DFT results

Task: estimate the GGA-PBE result for In₃P₂As (P3m1, no. 156) (remark: without LO-TO splitting).
Answer: maximum zone-center phonon frequency (no LO-TO splitting) 306 1/cm

Task: estimate the GGA-PBEsol result for VW₂CN₂ (P3m1, no. 156) (with the lattice vectors of NbW₂CN₂).
Answer: ρλ along the c-axis 13.30 10⁻¹⁶ Ω m²

Task: estimate the vdW-DF-cx result for a two-dimensional (2D) nanosheet of BiSbTe₃ (remark: doubtful).
Answer: CBM depth below vacuum 4.26 eV

Task: estimate the GGA-PBEsol result for Hf₂ZrTiO₈ (Pm, no. 6) (remark: doubtful).
Answer: hole effective mass m_h* harmonically averaged over directions 1.463 m0

Task: estimate the PBE+D3(BJ) result for WMo₃S₄Se₄ (Pm, no. 6) (under biaxial strain of -1% in the (001) plane) (remark: doubtful).
Answer: conduction-band effective mass 0.64 m0

Task: estimate the GGA-PBEsol result for ScZnInO₄ (R3m, no. 160) (under biaxial strain of +3% in the (0001) plane).
Answer: strain energy 19.88 meV atom⁻¹ and average in-plane stress (σ_xx + σ_yy)/2 (tensile > 0) 8.089 GPa

Q: What does MACE-MPA-0 (machine-learned potential) give for NiSiC (F-43m, no. 216)?
A: The cell volume per atom is 10.4 Å3/atom.

Q: What does GGA-PBEsol give for Mo₃PtS₈ (P-6m2, no. 187)?
A: The calculated E_g is 0.00 eV.